Calculated properties

Calculations on the Pt(111)/wz-AlN(0001)/Pt(111) heterostructure under short-circuit conditions (8 cation planes thick, fcc Pt strained to fit the film, abrupt single-domain model, with 1/3 N added for each outermost cation at its top interface) with RPBE on r2SCAN+rVV10 geometries (remark: not checked against measurements; an electrode reconstructed; such voltages were far off in lab checks, mostly with the wrong sign) yield a Vbi at D = 0 (top electron barrier minus bottom) of -0.64 V.
With RPBE on r2SCAN+rVV10 geometries, we obtain for an orthorhombic (Pca2_1) ZrO2(001) ferroelectric capacitor with Ti-terminated TiN(111) electrodes at zero bias (8 cation planes thick, rock-salt TiN strained to fit the film, abrupt single-domain model, polarization counted from cubic fluorite, with 1 O added for each outermost cation at its top interface) (remark: not checked against measurements; such voltages were far off in lab checks, mostly with the wrong sign) a Vbi at D = 0 (top electron barrier minus bottom) of 0.47 V.
Calculations on a shorted capacitor of tetragonal (P4mm) PbZr0.5Ti0.5O3 (001) between Ir(001) electrodes (16 cation planes thick, ending in (Zr,Ti)O2 below and PbO above, ordered alloy, fcc Ir strained to fit the film, abrupt single-domain model) with TASK on r2SCAN+rVV10 geometries (remark: not checked against measurements; a band edge is near the Fermi level in r2SCAN+rVV10, so carriers may spill into the film; such voltages were far off in lab checks, mostly with the wrong sign) yield a Vbi at D = 0 (top electron barrier minus bottom) of 0.83 V.
With r2SCAN+rVV10, we obtain for a short-circuited Ru(0001)/Hf0.5Zr0.5O2(111)/Ru(0001) capacitor with a polar Pca2_1 film (6 cation planes thick, ordered alloy, hcp Ru strained to fit the film, abrupt single-domain model, polarization counted from cubic fluorite, with Sc in place of all the outermost cations and 1/2 O removed for each outermost cation at its top interface) (remark: not checked against measurements; such voltages were far off in lab checks, mostly with the wrong sign) a Vbi at D = 0 (top electron barrier minus bottom) of 0.25 V.